{"compound": "Sb substituting for Si at the tetragonal MoSi2(110)/N-terminated TiN(111) coincidence interface", "system": "most stable site, solute coverage 1 atom per 0.71 nm², 4:9 coincidence cell, 0.1° rotation, TiN strained 0.9% and 0.6%", "method": "r²SCAN", "remark": "an idealized interface, with no sites tried inside the TiN", "nearest Si neighbor distance of the Sb solute [angstrom]": 2.70, "nearest Mo neighbor distance of the Sb solute [angstrom]": 2.71, "nearest N neighbor distance of the Sb solute [angstrom]": 3.03, "Q_Bader(Sb solute) [e]": 0.08, "site volume of the Sb solute from Voronoi tessellation [Å3]": 18.8}